CH3NC(CH3)NCH2(ads) → CH3CNCH3(ads) + CH2N(ads) on Ni2Al3(10-11) with Al termination / harmonic transition-state theory on RPBE//rev-vdW-DF2 (remark: a much lower path may exist) / log10 of the rate constant of the forward reaction in s⁻¹ at 200 °C -3.7 / log10 of the rate constant of the forward reaction in s⁻¹ at 300 °C -0.8 / log10 of the rate constant of the forward reaction in s⁻¹ at 400 °C 1.2 / log10(k_rev/s⁻¹) at 300 °C, per site at unit coverages -0.9 / common logarithm of the reaction probability per molecule striking the surface from the gas at 300 °C 0.0
HfCl(ad) + H(ad) → Hf(ad) + HCl(ad) on Hf/N-terminated HfN(100) / harmonic transition-state theory on optB88-vdW//rev-vdW-DF2 (remark: the same calculation in rev-vdW-DF2 missed its lab check on barriers; freeing the products takes more than this barrier; a lower minimum lies just before the saddle; only an estimate, as no saddle converged; a reactant or product has no intact minimum) / log₁₀(k_1/s⁻¹), forward step, per site with θ = 1 for each adsorbed reactant, T = 200 °C -21.2 / log₁₀(k_1/s⁻¹), forward step, per site with θ = 1 for each adsorbed reactant, T = 300 °C -14.8 / log₁₀(k_1/s⁻¹), forward step, per site with θ = 1 for each adsorbed reactant, T = 400 °C -10.4